DFT results

Ag4SiO4 (silver orthosilicate) in P4_2/n, #86 / DFT (r2SCAN) / distance to the next valence band 0.00 eV
CuAuS in Cmcm / DFT (r2SCAN) / distance to the next valence band 0.05 eV
K3AlP2 in P-1, #2 / r2SCAN+rVV10 / distance to the next valence band 0.06 eV
KNa2PO2S2 in C2 / DFT (r2SCAN) / distance to the next valence band 0.29 eV
SrTeO4 (strontium tellurate) in Pbcn, #60 / DFT (r2SCAN) / distance to the next valence band 0.00 eV
Li2CdSiO4 in Pmn21 / DFT (r2SCAN) / distance to the next valence band 0.00 eV
zircon-type holmium vanadate / DFT (r2SCAN) / distance to the next valence band 0.07 eV
TlI3 (thallous triiodide) in R-3m, #166 / r2SCAN+rVV10 / distance to the next valence band 0.09 eV
PmRhH6 in R-3m, #166 / DFT (r2SCAN) / distance to the next valence band 0.00 eV
Cs2SnTe4 in Pnma, #62 / r2SCAN+rVV10 / distance to the next valence band 0.00 eV
Ba2ZrTiN4 in P4mm, #99 / DFT (r2SCAN) / distance to the next valence band 0.00 eV
Fr5AuO2Te in P4/mmm, #123 / r2SCAN+rVV10 / distance to the next valence band 0.00 eV
Pb2MgSnCl8 in P2/m, #10 / r2SCAN+rVV10 / distance to the next valence band 0.77 eV
ZnAl2SiO6 in C2/c / DFT (r2SCAN) / distance to the next valence band 0.00 eV
RbKGeSeS2 in C2/m, #12 / r2SCAN+rVV10 / distance to the next valence band 0.12 eV
RbCaAlS3 in Cmcm, #63 / r2SCAN+rVV10 / distance to the next valence band 0.00 eV